Calculated properties

Task: estimate the r2SCAN+D3(BJ) result for MgLa2TiO6 (magnesium lanthanum titanium oxide) (No. 148).
Answer: energy of formation -3.61 eV/atom

Task: estimate the PBEsol result for Nb2Si (niobium silicide) (No. 194).
Answer: energy of formation -0.40 eV/atom

Q: What does OFR2 give for Mg3AlGaS6 (magnesium aluminum gallium sulfide) (No. 160)?
A: The energy of formation is -1.15 eV/atom.

Q: What does TPSS give for Ru4CuAl5 (P4/mmm) (remark: doubtful: it includes the strain energy of another functional's geometry)?
A: The energy of formation is -0.60 eV/atom.

Q: What does r2SCAN give for TaWNb2C4 (tantalum tungsten niobium carbide) (No. 25)?
A: The energy of formation is -0.25 eV/atom.

Task: estimate the r2SCAN result for BaCdSnO4 (barium cadmium tin oxide) (No. 26).
Answer: energy of formation -1.98 eV/atom

Task: estimate the SevenNet-l3i5 (machine-learned potential) result for CaN6 (calcium nitride) (No. 70).
Answer: energy of formation -0.22 eV/atom
Experiment gives it a formation enthalpy of 3.5 kcal/mol (298 K).

Q: What does rMS-RPBEl give for RuCo3Ni2 intermetallic (No. 156)?
A: The energy of formation is 0.09 eV/atom.

Q: What does SCAN give for ZrNa2K2S3Se (No. 8) (remark: doubtful: it includes the strain energy of another functional's geometry)?
A: The energy of formation is -1.51 eV/atom.

Q: What does MACE-MPA-0+D3(BJ) (machine-learned potential) give for MgZn5Se6 (magnesium zinc selenide) (No. 156)?
A: The energy of formation is -0.77 eV/atom.

Task: estimate the PBEsol result for Zr4Ag3AuZn4 intermetallic (No. 44).
Answer: energy of formation -0.29 eV/atom

Q: What does PBEsol give for BaCuSi2P3 (P21/m)?
A: The energy of formation is -0.51 eV/atom.

Q: What does BEEF-vdW give for Mg2Pd (I4/mmm)?
A: The energy of formation is -0.51 eV/atom.

Task: estimate the r2SCAN result for ScIn2N3 (P-3m1).
Answer: energy of formation -0.69 eV/atom

Task: estimate the PET-OMat-S (machine-learned potential) result for ordered Hg0.5Zn0.5S0.25Te0.75 (No. 6).
Answer: energy of formation -0.28 eV/atom

Task: estimate the PBEsol result for ordered Ba0.5Ca0.5AuAs0.5P0.5 (No. 12).
Answer: energy of formation -0.93 eV/atom

Task: estimate the SCAN+rVV10 result for In2AlNAs2 (I-4m2).
Answer: energy of formation -0.20 eV/atom

Task: estimate the PBEsol result for Sr3PbS4 (strontium lead sulfide) (No. 123).
Answer: energy of formation -1.80 eV/atom

Task: estimate the mBEEF result for CdHf3N4 (cadmium hafnium nitride) (No. 221).
Answer: energy of formation -1.24 eV/atom

Q: What does rVV10 give for SnMgSe2 (P63mc)?
A: The energy of formation is -0.77 eV/atom.

Task: estimate the rVV10 result for AgAsCO (No. 11).
Answer: energy of formation -0.08 eV/atom

Task: estimate the PBEsol result for LaRuCoB2 (I-4m2).
Answer: energy of formation -0.48 eV/atom

Task: estimate the r2SCAN+rVV10 result for FrRuF6 (francium ruthenium fluoride) (No. 148).
Answer: energy of formation -2.41 eV/atom

Q: What does LDA give for ZnCu2SiSeSTe2 (No. 8)?
A: The energy of formation is -0.30 eV/atom.